Calculated properties

Task: estimate the r2SCAN result for Zr3MoSi4O16 [Pmm2].
Answer: ΔHf -3.1 eV per atom

Q: What does r2SCAN give for ordered Ta1.25Nb0.75O5 (001) [C2/m]?
A: The surface formation energy is 0.7 J/m².